crystal  symmetry  method  electron-phonon coupling λ in r2SCAN
AsS4Y5  #71  linear response in r2SCAN  0.56
La2Pt3Si  P21/m  linear response in r2SCAN  0.69
HfPt3  #59  linear response in r2SCAN  0.18
ordered Hf0.75Zr0.25N  #166  linear response in r2SCAN  0.89